Calculated properties

scandium(III) telluride (Sc₂Te₃) (#167), (0001) surface plane, film thickness 9.9 Å / HSE06 / specific surface energy: 0.02 J/m²
inverse Heusler CoGaMn₂, (110) surface plane, film thickness 4.0 Å / PET-OMat-S (machine-learned potential) / specific surface energy: 1.78 J/m²
indium arsenate (InAsO₄) (#141), (110) surface plane, film thickness 9.7 Å / WC (remark: doubtful: it includes the strain energy of another functional's geometry) / specific surface energy: 0.69 J/m²
La3Co3Sb (P63/m), (0001) surface, 4.2 Å film / HSE06 (remark: doubtful: it includes the strain energy of another functional's geometry) / specific surface energy: 1.10 J/m²
C₄Hf₃W (#12), (010) surface plane, film thickness 4.8 Å / r2SCAN+SOC (remark: doubtful: it includes the strain energy of another functional's geometry) / specific surface energy: 3.53 J/m²
Ba₃Mg₂ (#123), (101) surface plane, film thickness 8.4 Å / PBEsol / specific surface energy: 0.51 J/m²
Ir₂Mg₂Sr (#139), (100) surface plane, film thickness 8.7 Å / r2SCAN / specific surface energy: 1.26 J/m²
Nb₃Rh₇ (#12), (100) surface plane, film thickness 6.9 Å / HSE12s (remark: doubtful: it includes the strain energy of another functional's geometry) / specific surface energy: 2.57 J/m²
Ca2Pd (P-62m), (10-10) surface, 13.6 Å film / r2SCAN+SOC (remark: doubtful: it includes the strain energy of another functional's geometry) / specific surface energy: 0.51 J/m²
LiAlO2 (I41/amd), (110) surface, 8.2 Å film / HSE06 / specific surface energy: 2.06 J/m²
BiGaHf₂Pt₂ (#122), (110) surface plane, film thickness 6.7 Å / PET-MAD-S 1.6 (machine-learned potential) / specific surface energy: 1.70 J/m²
CSi₃Sn (#160), (11-20) surface plane, film thickness 5.5 Å / PET-OMat-S (machine-learned potential) / specific surface energy: 0.77 J/m²
RhSbV (#216), (110) surface plane, film thickness 6.4 Å / PBEsol / specific surface energy: 1.49 J/m²
Li₂NbSe₄V (#187), (11-20) surface plane, film thickness 3.4 Å / r2SCAN (remark: doubtful: it includes the strain energy of another functional's geometry) / specific surface energy: 0.74 J/m²
AsGaIn₄P₄ (#119), (100) surface plane, film thickness 6.2 Å / r2SCAN (remark: doubtful: it includes the strain energy of another functional's geometry) / specific surface energy: 0.75 J/m²
MoRhTaTi (#216), (110) surface plane, film thickness 8.8 Å / optB88-vdW (remark: doubtful: it includes the strain energy of another functional's geometry) / specific surface energy: 2.68 J/m²